Calculated properties

DFT (r2SCAN) run on triclinic Ac₂O₈OsTl (P1̄) finished: formation energy = -2.10 eV per atom
DFT (r2SCAN) run on LiTiVO5 (C2/c) finished: formation energy = -2.79 eV per atom
r2SCAN+U run on triclinic Cr₃Mn₃Nb₂O₁₆ (P1) finished: formation energy = -2.24 eV per atom
r2SCAN+rVV10 run on triclinic Bi₃In₄Mg (P1̄) finished: formation energy = -0.02 eV per atom